DFT results

C$_{7}$H$_{10}$O$_{5}$ in P2$_{1}$, No. 4, pressurized to 6 GPa by DFT (LDA) (remark: doubtful) => hole conductivity effective mass (directional harmonic mean) 5.402 m0
CuZn2AlTe4 in Fmm2 by r2SCAN0 => calculated VBM–CBM gap 3.09 eV
Ag2Cu7Sn3 in P3m1 by DFT-PBEsol => calculated VBM–CBM gap 0.00 eV
LiIO3 in P63, -1% uniaxial strain along [0001] by DFT-PBEsol => a-axis lattice constant 5.410 Å, c-axis lattice parameter 5.012 Å, ρ$_{calc}$ 4.754 g/cm³, mean nearest-neighbour (NN) spacing 1.881 Å, shortest center-to-vertex distance in the I coordination polyhedron 1.834 Å, maximum first-shell I–neighbour separation r$_{max}$ 1.834 Å; vs experiment: unstrained LiIO3 (P63): a = 5.481 Å, density 4.49 g/cm³
LaAl$_{4}$ScO$_{9}$ in Cm, No. 8 by DFT-r2SCAN (remark: doubtful) => hole conductivity effective mass (directional harmonic mean) 3.450 m0
MgGa$_{2}$SiO$_{6}$ in P$\bar{6}$m2, No. 187 by r2SCAN+D3(BJ) => mean atomic volume 9.9 Å^3/atom
Pb$_{2}$Sn$_{4}$BeCdTe$_{8}$ in Fmmm, No. 69 by DFT-r2SCAN => E$_{f}$ -0.26 eV per atom
HgN$_{2}$ in C2/m, No. 12 by MN15 => calculated VBM–CBM gap 2.07 eV